compound, space group, functional, remark, elastic Debye temperature [K]
HfSnO4, P21/m, r2SCAN, -, 412.8
NbW3, P4/mmm, PET-OMAD-S (machine-learned potential), -, 320.9
Lu2C3N6, C2/m, PBEsol, -, 427.6
Rb2TeF4Br2, I4/mmm, vdW-DF3-opt2, -, 109.4
CrVO4-type GaPO4, -, r2SCAN, -, 658.8
PbHg2MgTe2S2, C2, PET-MAD-S 1.6 (machine-learned potential), -, 130.9
Nb3Ru, P4/mmm, r2SCAN, -, 367.0
Ba2Au3Ga, Pmm2, HSE06, -, 150.9
ScIr2In, Fm-3m, PBEsol, -, 297.4
ZrIr2Pd, P4/mmm, HSE12s, -, 411.0
Li3AgBr3I, Cm, HSE06, -, 145.5
Na2HOCl, P21/m, SevenNet-0 (machine-learned potential), -, 256.7
BeHgZn2S4, I-42m, PBEsol, -, 323.9
RbCa2Cl5, Immm, LDA, -, 271.7
Ag3Al5, P2/m, PBEsol, -, 338.5
ZrAlC2, P4/mmm, PBEsol, -, 669.3
TiV2, Cmmm, PBEsol, -, 396.6
Ag2In2S3Se, C2, PBEsol, -, 200.3
MnSbO2I, P21/m, r2SCAN, not the ground state, 204.8
GaB2Sb3, P3m1, PBEsol, -, 327.5
Y2Se3, R-3c, HSE06, -, 240.9
CsKRbIrH6, F-43m, BEEF-vdW, -, 203.1
InGa2PAs2, Cm, PET-OMat-S (machine-learned potential), -, 301.4
TaVWRu, P4mm, HSE06, -, 392.4